Calculations on the reaction O-H* + HfCl4 → O-HfCl3* + HCl at a full inhibitor layer of (dimethylamino)trimethylsilane (bound by SiMe3(NMe2) + H* → SiC3H9* + C2H7N; 2.8 per nm²), less one molecule per cell, on amorphous SiO$_{2}$ surface with an OH density of 4.1 nm⁻² (in-plane cell area 1.45 nm², pressure of the gas 10 Pa) with transition-state theory on ωB97M-V//r2SCAN+rVV10 (remark: not checked against measurements; one patch of a glass that a learned potential made; the slab has a lower form; with estimated vibrations) yield an Arrhenius parameter E$_{a}$ for the rate constant from the adsorbed state at 250 °C of 0.81 eV, a lg(k/s⁻¹) for the reaction starting from the adsorbed state, 250 °C of 5.3, a base-10 logarithm of the reverse rate coefficient in s⁻¹ at 250 °C of 10.0, an E$_{a}$,des of the gaseous product at 250 °C (Arrhenius) of 0.37 eV, a log10 k$_{des}$ (k$_{des}$ in s⁻¹) for the gaseous product at 250 °C of 12.1 and a log10 of the reaction probability at 250 °C of -1.9.
With transition-state theory on optB88-vdW//r2SCAN+rVV10, we obtain for the reaction N-H* + HfCpCl3 → N-Hf(C5H5)Cl2* + HCl (HfCpCl3 = trichloro(cyclopentadienyl)hafnium) at a full inhibitor layer of acetic acid (bound by AcOH + NH2* → C2H3O2* + NH3; 4.3 per nm²), less one molecule per cell, on amorphous Si3N4 with 4.3 NH2 and 4.3 NH per nm² (1.16 nm² cell, gas at 10 Pa) (remark: not checked against measurements; its edge-sharing tetrahedra may be unusually reactive; one patch of a glass that a learned potential made; the slab has a lower form; with estimated vibrations) an Arrhenius parameter E$_{a}$ for the rate constant from the adsorbed state at 250 °C of 1.59 eV, a lg(k/s⁻¹) for the reaction starting from the adsorbed state, 250 °C of -2.2 and a log10 of the reaction probability at 250 °C of -9.2.
With transition-state theory on rev-vdW-DF2//r2SCAN+rVV10, we obtain for the reaction Hf(OiPr)4 → Hf(OiPr)3* + OiPr* (Hf(OiPr)4 = tetraisopropoxohafnium) at a full inhibitor layer of butanethiol (bound by BuSH → C4H9* + S* + ½ H2; 2.7 per nm²) on clean tungsten (110) surface (in-plane cell area 1.48 nm², pressure of the gas 10 Pa) (remark: not checked against measurements; an unconfirmed saddle; its electronic state is in doubt; the inhibitors move aside, over an unknown barrier; with estimated vibrations) an Arrhenius parameter E$_{a}$ for the rate constant from the adsorbed state at 250 °C of 1.16 eV, a lg(k/s⁻¹) for the reaction starting from the adsorbed state, 250 °C of -0.9 and a log10(r$_{fwd}$ / s⁻¹) per site at 250 °C, reverse reaction neglected of -9.0.
With transition-state theory on ωB97M-V//r2SCAN+rVV10, we obtain for the reaction [C6H6N]* + Mo(cht)(CO)3 → [C6H6N]Mo(cht)(CO)2* + CO (Mo(cht)(CO)3 = tricarbonyl(cycloheptatriene)molybdenum) at a full inhibitor layer of aniline (bound by aniline + OH* → C6H6N* + H2O; 4.5 per nm²), less one molecule per cell, on amorphous Al$_{2}$O$_{3}$ surface with an OH density of 7.2 nm⁻² (in-plane cell area 1.11 nm², pressure of the gas 10 Pa) (remark: not checked against measurements; a spectator ligand has slipped on or left its metal; from a constrained structure, not a true saddle; one patch of a glass that a learned potential made; the slab has a lower form; with estimated vibrations) an Arrhenius parameter E$_{a}$ for the rate constant from the adsorbed state at 250 °C of 2.00 eV, a lg(k/s⁻¹) for the reaction starting from the adsorbed state, 250 °C of -7.4 and a log10 of the reaction probability at 250 °C of -18.8.
With transition-state theory on r2SCAN+rVV10, we obtain for the reaction RuO4 → RuO3* + O* at a full inhibitor layer of thiophene (bound by thiophene → C4H4S*; 2.5 per nm²) on clean ruthenium (0001) surface (in-plane cell area 1.57 nm², pressure of the gas 10 Pa) (remark: not checked against measurements; an unconfirmed saddle; with estimated vibrations) an Arrhenius parameter E$_{a}$ for the rate constant from the adsorbed state at 250 °C of 0.41 eV, a log10(ν / s⁻¹) of the reaction out of the adsorbed state at 250 °C of 13.2, a lg(k/s⁻¹) for the reaction starting from the adsorbed state, 250 °C of 9.2 and a log10 of the reaction probability at 250 °C of 0.0.